Computed values

According to PBEsol, Mg2SnSiAs4 (space group I-4) has an atomic volume of 25 Å³/atom.